Computed values

- SrAlTaO5 (C2/c), temp. 600 K: r2SCAN meta-GGA lattice thermal conductivity 2.4 W/(m K), isotopically pure lattice thermal conductivity 2.4 W/(m K), lattice thermal conductivity in 100 nm grains 2.1 W/(m K), lattice thermal diffusivity 0.85 mm²/s, isochoric heat capacity 2.85 MJ/(m³ K), heat capacity weighted anharmonic linewidth percent of frequency 4.9
- Pr3Si2O7Cl3 (P2_1): r2SCAN meta-GGA (remark: signs depend on the cell's orientation) piezoelectric strain coefficient (d14) -3.9 pC/N, piezoelectric strain coefficient (d16) -2.3 pC/N, piezoelectric strain coefficient (d21) 1.3 pC/N, piezoelectric strain coefficient (d22) -4.5 pC/N, piezoelectric strain coefficient (d23) -0.9 pC/N, piezoelectric strain coefficient (d25) -3.7 pC/N
- silicon monotelluride (SiTe) (Cmc2_1): HSE06+SOC undoped Seebeck coefficient with scattering by density of states (600 K) -727 μV/K, undoped Seebeck coefficient with scattering by density of states (900 K) -508 μV/K
- Ni2FePdO6 (R3): r2SCAN+U nearest neighbours (Fe–O) 1.96 Å, nearest neighbours (Ni–O) 1.98 Å, nearest neighbours (Pd–O) 2.00 Å